- Ge1 Pb1 S6 Se2 Zr2 (Cm), at p = 4.5 GPa: PET-OMat-S+D3(BJ) (machine-learned potential) lowest optical phonon at the zone centre (negative if imaginary) 44.20 cm⁻¹
- Be1 Cd4 S5 (I4̄): r2SCAN+D4 static permittivity 9.0
- Ba4As2ClBr (P2/m): DFT-HSE06 energy of formation -1.86 eV per atom
- half-Heusler TiPtGe (F-43m), +2% uniaxial strain along [111]: PET-MAD-S 1.6+D3(BJ) (machine-learned potential) volume 17.4 Å³ per atom
- Al1 In1 P2 (P4̄m2), +1% isotropic strain within the (001) plane: AM05 energy relative to the unstrained cell 1.438 meV/atom, mean in-plane stress, positive in tension 1.039 GPa
- InGaAlP3 (P3m1), +1.5% biaxial strain in the (0001) plane: GFN1-xTB (tight binding) volume 23.7 Å³ per atom
- CaSn2As (P4/mmm): MACE-MPA-0 (machine-learned potential) energy of formation -0.40 eV per atom
- Mg1 Pd3 Ti2 (P4/mmm): PET-OMat-S (machine-learned potential) volume 15.9 Å³ per atom